Computed values

Formula	Space group	System	Functional	Calculated VBM–CBM gap [eV]
Sc6HfGeN	F-43m	-	HSE	0.00
BeCdHgSe3	P3m1	-0.5% biaxial strain parallel to (0001)	MVS	1.65
Sc5RuAu4	P4/mmm	-	SCAN+rVV10	0.00
RbCuWO4	I-4	-3% biaxial strain parallel to (001)	DD-r²SCANH	4.27